Calculated properties

Q: What does WC give for CmPt2 (space group Fd-3m, #227) (uniaxial [111] strain of +1%)?
A: The D(E) averaged from about 0.2 eV below to about 0.2 eV above EF is 0.507 states/eV per atom, the spin polarization ratio near the Fermi energy is -5.39 % and the largest single-site spin moment (m_max) is 6.653 μB.

Task: estimate the DFT-PBEsol result for dihafnium silicide (space group P-62m, #189).
Answer: D(E) averaged from about 0.2 eV below to about 0.2 eV above EF 0.441 states/eV per atom, Hill shear modulus 87.68 GPa, E_VRH 219.5 GPa, relative energy vs. the I4/mcm polymorph 75.00 meV/atom, ν (Hill average) 0.252 and longitudinal wave velocity of the polycrystalline aggregate 4.786 km/s

Task: estimate the optPBE-vdW result for ZrIrCuIn (space group F-43m).
Answer: D(E) averaged from about 0.2 eV below to about 0.2 eV above EF 0.724 states/eV per atom, ⟨vF⟩ 3.641 10⁵ m/s, Hill shear modulus 36.33 GPa, E_VRH 100.8 GPa, elastic stiffness c11 169.5 GPa and elastic stiffness c12 137.7 GPa

Q: What does DFT-PBEsol give for Cu3AsS4 (space group P-43m, #215) ([001] axis strained by +3%, remaining dimensions unchanged)?
A: The D(E) averaged from about 0.2 eV below to about 0.2 eV above EF is 0.358 states/eV per atom, the ΔE vs. the undeformed cell is 4.454 meV/atom and the axial stress under uniaxial loading (tensile positive) is 3.160 GPa.